Formula, Symmetry, Theory, Remark, Mixing energy relative to Ge3C2 and Si3C2 in the Imm2 structure [meV per atom]
Si2GeC2, Cm, AM05, doubtful: it includes the strain energy of another functional's geometry, -34.17